DFT results

Formula, Symmetry, System, Functional, Remark, Result, experiment
In4SiGe3O14, R-3m, -, r2SCAN, doubtful, hole effective mass (harmonic mean over directions) 3.886 m₀, -
monoclinic ZrSn₂GeSi₂N₈, Pm, -1.5% uniaxial strain parallel to [001], PBE, doubtful, hole effective mass (harmonic mean over directions) 2.047 m₀, -
trigonal Ga₃P₂As, P3m1, "(0001) plane strained biaxially by +1.6%, remaining dimensions unchanged", PBEsol, -, hole effective mass (harmonic mean over directions) 0.147 m₀; energy difference ΔE with respect to the unstrained lattice 6.175 meV atom⁻¹; ⟨σ∥⟩ (tension positive) 2.988 GPa, -
cubic SrTaSbO₆, F-43m, -, PBE, doubtful, hole effective mass (harmonic mean over directions) 1.548 m₀, -
Sr2OI2, Cmmm, -, revPBE, doubtful, hole effective mass (harmonic mean over directions) 0.581 m₀, -
moissanite-6H (silicon carbide), -, -, PBEsol, -, hole effective mass (harmonic mean over directions) 0.624 m₀, "hole mass 1 m_e (6H, single overall value)"
trigonal HfSSe, P3m1, "(0001) plane strained biaxially by +3%, remaining dimensions unchanged", PBE+D3(BJ), -, hole effective mass (harmonic mean over directions) 0.281 m₀; energy difference ΔE with respect to the unstrained lattice 18.91 meV atom⁻¹; ⟨σ∥⟩ (tension positive) 4.240 GPa, -
hexagonal sodium selenide, P6₃/mmc, under an applied pressure of 0.5 GPa, PBE, -, hole effective mass (harmonic mean over directions) 0.380 m₀, -